Simulation summary

| formula | symmetry | system | method | remark | result | lab value |
|---|---|---|---|---|---|---|
| GaTiSbO6 | P42nm | holes | r²SCAN with spin–orbit coupling | - | Seebeck coefficient at 600 K (doping 1e+18 per cm³) 641 μV/K; Seebeck coefficient at 600 K (doping 1e+19 per cm³) 443 μV/K; Seebeck coefficient at 600 K (doping 1e+20 per cm³) 250 μV/K; Seebeck coefficient at 600 K (doping 1e+21 per cm³) 89 μV/K | - |
| Ba2SrCaS4 | P2/m | - | r²SCAN+rVV10 | - | highest phonon frequency 292 cm-1; highest longitudinal phonon frequency at gamma 292 cm-1; mean phonon frequency 155 cm-1; Debye temperature of the mean phonon frequency 297 K; widest phonon gap 0 cm-1; zero point energy 28.8 meV/atom | - |
| LiZrNiGa | F-43m | at 300 K | DFT (r2SCAN) | - | frequency below which heat is carried in 100 nm grains (50%) 121 cm-1; frequency below which heat is carried in 100 nm grains (90%) 177 cm-1 | - |
| CaMn2Bi2 | P-3m1 | - | r²SCAN+rVV10 | - | rms displacement along one axis at 298 K (Ca) 0.122 Å; rms displacement along one axis at 298 K (Mn) 0.121 Å; rms displacement along one axis at 298 K (Bi) 0.111 Å | - |
| MnSr2SbO6 | I4/m | at 600 K | r²SCAN+U | - | lattice thermal conductivity within one 100 nm grain (a) 2.1 W/(m K); lattice thermal conductivity within one 100 nm grain (b) 2.1 W/(m K); lattice thermal conductivity within one 100 nm grain (c) 2.0 W/(m K) | - |
| In2Ga3As3S3 | Pmm2 | at 600 K | r²SCAN+rVV10 | - | lattice thermal conductivity (a) 3.1 W/(m K); lattice thermal conductivity (b) 1.0 W/(m K); lattice thermal conductivity (c) 1.5 W/(m K) | - |
| Rb2U3O14Te2 | P-1 | p-type transport | HSE06 with spin–orbit coupling | - | Seebeck coefficient at 900 K (doping 1e+18 per cm³) 724 μV/K; Seebeck coefficient at 900 K (doping 1e+19 per cm³) 526 μV/K; Seebeck coefficient at 900 K (doping 1e+20 per cm³) 327 μV/K; Seebeck coefficient at 900 K (doping 1e+21 per cm³) 124 μV/K | - |
| platinum disulfide | P63mc | - | r²SCAN and r²SCAN+rVV10 | - | static permittivity 13.5 | - |
| SiO2 | P21/c | - | DFT (r2SCAN) | - | highest phonon frequency 1256 cm-1; highest longitudinal phonon frequency at gamma 1256 cm-1; mean phonon frequency 565 cm-1; Debye temperature of the mean phonon frequency 1084 K; widest phonon gap 242 cm-1; zero point energy 105.1 meV/atom | SiO2 (quartz, P3121): Debye temperature 586 K (single crystal) |
| BiAgO2 | P21/m | - | r²SCAN+rVV10 and r²SCAN | - | mean longitudinal polar phonon 40 meV | - |
| chromium diphosphide | C2/m | - | DFT (r2SCAN) | - | resistivity rise at 300 K 0.43 % per K; resistivity at 77 K 3.0 μΩ cm; resistivity of 8nm wire along best of three axes at 300 K 53 μΩ cm; current weighted mean free path at 300 K 8.2 nm; Drude lifetime at 300 K 22 fs; electronic thermal conductivity by Wiedemann Franz at 300 K 16 W/(m K) | - |
| BiAuNa2 | Cmcm | conduction electrons | HSE06 with spin–orbit coupling | - | Seebeck coefficient at 900 K (doping 1e+18 per cm³) -58 μV/K; Seebeck coefficient at 900 K (doping 1e+19 per cm³) -194 μV/K; Seebeck coefficient at 900 K (doping 1e+20 per cm³) -188 μV/K; Seebeck coefficient at 900 K (doping 1e+21 per cm³) -77 μV/K | - |
| wurtsalt ZrZnN2 | P3m1 | - | DFT (r2SCAN) | signs depend on the cell's orientation | piezoelectric strain coefficient (d15) 16.5 pC/N; piezoelectric strain coefficient (d22) -8.2 pC/N; piezoelectric strain coefficient (d31) 0.4 pC/N; piezoelectric strain coefficient (d33) -1.6 pC/N | - |
| MnZrP | Pnma | - | DFT (r2SCAN) | - | rms displacement along one axis at 0 K (Zr) 0.033 Å; rms displacement along one axis at 0 K (Mn) 0.039 Å; rms displacement along one axis at 0 K (P) 0.043 Å | - |
| La8As3SeS4 | R-3m | - | DFT (r2SCAN) | - | electron phonon coupling lambda 0.30; three lowest branches share of lambda 3 %; superconducting temperature 0.00 K; superconducting temperature anisotropic 0.00 K; Sommerfeld coefficient with phonon enhancement 21 mJ/(K² mol of formula units); states of both spins at Fermi level 0.44 per eV per atom | - |
| CdMgTe2 | Pmc21 | at 300 K | r²SCAN+rVV10 | - | lattice thermal conductivity (a) 4.6 W/(m K); lattice thermal conductivity (b) 3.8 W/(m K); lattice thermal conductivity (c) 3.9 W/(m K) | - |
| Sc2MgO4 | Fd-3m | conduction electrons | r²SCAN with spin–orbit coupling | - | highest power factor over relaxation time (300 K) 8.1 ×10¹⁰ W/(m K² s); highest power factor over relaxation time (600 K) 22 ×10¹⁰ W/(m K² s); highest power factor over relaxation time (900 K) 40 ×10¹⁰ W/(m K² s) | - |
| triclinic Cu4O9As2 | - | - | r²SCAN and HSE06 | - | electronic permittivity 3.65; ionic permittivity 5.93; refractive index 1.91; birefringence 0.131; reflectance below the gap 0.098; electronic polarisability 20.3 Å³ per formula unit | - |
| LiLa2NbO6 | P21/c | - | DFT (r2SCAN) | - | static permittivity 33.8 | - |
| PtNb2Se2S4 | C2/m | at 300 K | r²SCAN+rVV10 | - | median speed (heat carriers along the best direction) 2.5 km/s; median lifetime (heat carriers along the best direction) 14 ps | - |
| TiLa4O4Se4 | C2/m | - | DFT (r2SCAN) | - | energy above hull 17 meV/atom; cohesive energy 6.20 eV/atom; density 5.68 g/cm³ | - |
| AlBa3P3 | Cmce | - | r²SCAN+rVV10 | - | highest phonon frequency 410 cm-1; highest longitudinal phonon frequency at gamma 410 cm-1; mean phonon frequency 166 cm-1; Debye temperature of the mean phonon frequency 319 K; widest phonon gap 46 cm-1; zero point energy 30.9 meV/atom | - |
| Ca2TaMoO6 | P21/c | at 600 K | r²SCAN+U | - | lattice thermal conductivity (a) 3.4 W/(m K); lattice thermal conductivity (b) 3.2 W/(m K); lattice thermal conductivity (c) 3.4 W/(m K) | - |
| 1T-hafnium disulfide | P-3m1 | at 300 K | r²SCAN+rVV10 | - | lattice thermal conductivity (a) 19 W/(m K); lattice thermal conductivity (b) 19 W/(m K); lattice thermal conductivity (c) 3.0 W/(m K) | - |